Simulation summary

| Crystal | Symmetry | System | Theory | Remark | Calculated band gap [eV] | measured |
|---|---|---|---|---|---|---|
| SnPtSe4 | - | 2D sheet | PW91 | - | 0.86 | - |
| CdZnSn2O6 | R3 | -2.4% biaxial strain in the (0001) plane | HSE06@PBE | - | 2.84 | - |
| SnHfO4 | Cmmm | on the lattice of SnGeO4 | r2SCAN | - | 4.03 | - |
| orthorhombic CaCl2 | Pnnm | - | HSE06 | - | 6.88 | band gap 10.5 eV (single crystal, XPS and quantum yield) |
| 1T-ZrS2 | P-3m1 | on the lattice of ZrSe2 | HSE06 | - | 1.92 | unstrained ZrS2 (P-3m1): band gap 1.82 eV |
| zinc-blende GaSb | - | -2.4% uniaxial strain along [001] | GW (G0W0 from PBE) | - | 0.88 | unstrained GaSb (cubic, F-43m): band gap 0.72 eV (300 K) |
| LaInGa | P-6m2 | - | rSCAN | - | 0.00 | - |
| HfPd | Cmcm | on the lattice of HfAl | PBE | - | 0.00 | - |
| RuCoPdSi6 | Imm2 | - | LDA | - | 0.00 | - |
| orthorhombic GeS | - | -2% uniaxial strain along [001] | GW (G0W0 from PBE) | doubtful: the k-points may have missed a band edge, or a crossing of bands | 1.27 | unstrained GeS (Pnma): band gap 1.65 eV |
| MnTe | Cmc21 | - | r²SCAN0 | - | 3.87 | MnTe (P63/mmc): band gap 1.3 eV (approximate) |
| BaBeTe2 | P3m1 | - | HSE03 | - | 1.37 | - |
| zinc-blende HfN | - | - | WC | - | 0.00 | HfN (Fm-3m): band gap 0 eV (a metal, no gap) |
| BaSrHf2O6 | Cmmm | - | PBE0 | - | 5.91 | - |
| RhO2 | - | sheet, on the lattice of PtO2 | rVV10 | - | 0.00 | - |
| ScCu3Se3 | R-3 | +3% biaxial strain in the (0001) plane, other dimensions held | r2SCAN | - | 1.15 | - |